First-principles data

HSE06 hybrid DFT predicts that a neutral La monovacancy in CsCl-type LaTl [Pm-3m, cubic] (32-atom cell) has a density of states within about 0.4 eV of the Fermi energy of 0.590 states/eV per atom. HSE06 hybrid DFT gives trigonal Mg3Ru3Ga2B [P31m, trigonal] a density of states within about 0.4 eV of the Fermi energy of 0.308 states/eV per atom. BEEF-vdW gives Sc6BiSe3 [P21/m] a density of states within about 0.4 eV of the Fermi energy of 0.720 states/eV per atom. r2SCAN meta-GGA gives Sr2Pt4Ga3As [C222] a density of states within about 0.4 eV of the Fermi energy of 0.359 states/eV per atom. WC predicts that hexagonal V2W3N5 [P-6m2, hexagonal] has a density of states within about 0.4 eV of the Fermi energy of 0.392 states/eV per atom. HLE17 predicts that a Pb atom occupying a Mg lattice site in orthorhombic Mg2Pd5Al [Pbam, orthorhombic] (1 in 8) has a density of states within about 0.4 eV of the Fermi energy of 0.260 states/eV per atom. DFT (PBEsol) predicts that Sr substituting for La in La3Fe5O12 [Ia-3d] (1 in 12) has a density of states within about 0.4 eV of the Fermi energy of 0.424 states/eV per atom, a near-EF spin polarization of -88.64 %, a total spin moment per cell of 69 μ_B and a maximum site-projected spin moment of 3.367 μ_B. r2SCAN+rVV10+SOC predicts that tetragonal Y5Sc3 [P4mm, tetragonal] has a density of states within about 0.4 eV of the Fermi energy of 1.718 states/eV per atom.